{"formula": "m-HfO2", "case": "Hf_i defect, spin-polarized, total moment 1 μB at charge state +1 and 0 μB at charge state 0, not the lowest-energy structure but a metastable one at charge state +1", "xc": "DD-r2SCAN", "remark": "such values missed their lab check", "Franck–Condon relaxation energy in charge state +1 after a vertical transition from charge state 0 [eV]": 0.80, "S (q = +1, from the q = 0 geometry)": 28, "effective harmonic phonon energy of the q = +1 potential energy curve in the +1/0 configuration coordinate diagram [meV]": 21, "Franck–Condon relaxation energy in charge state 0 after a vertical transition from charge state +1 [eV]": 0.74, "S (q = 0, from the q = +1 geometry)": 25, "effective harmonic phonon energy of the q = 0 potential energy curve in the +1/0 configuration coordinate diagram [meV]": 21}
{"formula": "beta-Si3N4", "case": "C_Si–H_i, spin-polarized, total moment 1 μB at charge state 0 and 0 μB at charge state -1, not the lowest-energy structure but a metastable one at charge state -1", "xc": "HSE06", "remark": "one charge is never the lowest (negative U); it has rearranged away from the named sites; such values missed their lab check", "Franck–Condon relaxation energy in charge state 0 after a vertical transition from charge state -1 [eV]": 1.57, "S (q = 0, from the q = -1 geometry)": 25, "effective harmonic phonon energy of the q = 0 potential energy curve in the 0/-1 configuration coordinate diagram [meV]": 59, "Franck–Condon relaxation energy in charge state -1 after a vertical transition from charge state 0 [eV]": 1.08, "S (q = -1, from the q = 0 geometry)": 14, "effective harmonic phonon energy of the q = -1 potential energy curve in the 0/-1 configuration coordinate diagram [meV]": 71}
{"formula": "diamond cubic Si", "sg": "Fd-3m", "case": "vacancy of Si next to interstitial H, net spin 1 μB at charge 0 and 2 μB at charge -1", "xc": "HISS", "remark": "the spin is unsure; such values missed their lab check", "Franck–Condon relaxation energy in charge state 0 after a vertical transition from charge state -1 [eV]": 0.14, "S (q = 0, from the q = -1 geometry)": 9.7, "effective harmonic phonon energy of the q = 0 potential energy curve in the 0/-1 configuration coordinate diagram [meV]": 14, "Franck–Condon relaxation energy in charge state -1 after a vertical transition from charge state 0 [eV]": 0.29, "S (q = -1, from the q = 0 geometry)": 20, "effective harmonic phonon energy of the q = -1 potential energy curve in the 0/-1 configuration coordinate diagram [meV]": 14}